Calculated properties

| Formula | System | Functional | Remark | Smallest bonded Al–Al distance [Å] | Longest Al-Al bond distance [Å] | Bond length between surface Al and adsorbate Cl [Å] |
|---|---|---|---|---|---|---|
| bare Al(111) | surface Al atom (bonded to 6 Al, and to Cl of the adsorbate; 0.4 Å above the adsorbate-free surface's top heavy atom) beside reacted Si2Cl6 (split into Cl5Si2 (on Al) and Cl (on Al)), coverage 0.91 per nm² | r2SCAN+rVV10 | other products may be lower | 2.83 | 2.87 | 2.21 |